DFT results

crystal; space group; case; functional; remark; substitution energy [eV]
NiCuAl3; P-3m1, no. 164; Li_Cu center, 1 in 6; DFT (LDA); doubtful: it includes the strain energy of another functional's geometry; 0.65
PbSiO3; Pm-3m; F substituting for O, 1 in 24; DFT-PBE; -; 0.57